First-principles data

We ran r2SCAN on PbSeO3 (P2_1/c) and found that its me*[010] is 0.97 m₀, its me* (14° from [101]) is 1.6 m₀ and its me* (16° from [10−1]) is 6.8 m₀. When C4H5N (Pnma) is calculated with r²SCAN+rVV10, the me*[010] is 0.87 m₀, the effective electron mass in the c direction is 1.8 m₀ and the electron effective mass me* along the a direction is 3.0 m₀. We ran r2SCAN on NpRb2CsF6 (C2/m) and found that its electron effective mass at 14° from the a axis is 0.51 m₀, its me*[010] is 0.53 m₀ and its conduction-band effective mass at 14° from the normal to the (001) plane is 0.58 m₀. We ran r²SCAN+rVV10 on CrBeCs2Se4 (Fddd) and found that its electron effective mass me* along the a direction is 1.2 m₀, its me*[010] is 6.0 m₀ and its effective electron mass in the c direction is 12 m₀. We ran r²SCAN+rVV10 on Rb2SeBr2Cl4 (I4/mmm) and found that its electron eff. mass (ab plane) is 0.58 m₀ and its effective electron mass in the c direction is 0.36 m₀. We ran r²SCAN+rVV10 on C17H15ClCuN2O2 (P-1) and found that its effective electron mass in the c direction is 30 m₀. We ran r2SCAN on Eu2BN2I (R-3m) and found that its electron eff. mass (ab plane) is 0.53 m₀ and its effective electron mass in the c direction is 0.89 m₀. We ran r²SCAN+U on Ti6Cr2O15 (P-1) and found that its conduction-band effective mass at 9° to the b direction is 0.89 m₀ and its electron effective mass at 9° from the a axis is 4.5 m₀.